A Pt atom occupying a Si lattice site in A15 Cr₃Si (1 of 8 replaced) was studied in GAM, where its density of states N(E) averaged over approximately E_F ± 0.4 eV equals 0.756 states/eV per atom. ordered Ba₀.₂₅Sr₀.₇₅Si₂ (space group P3̄m1) was studied in HSE, where its density of states N(E) averaged over approximately E_F ± 0.4 eV equals 0.148 states/eV per atom.